First-principles data

formula, symmetry, theory, tuned share of exact exchange at short range [%], spread of the Wannier function that it's tuned on [Å²]
BeZn2P2, P42/nmc, an optimally tuned hybrid (PBE-based), 24.7, 2.90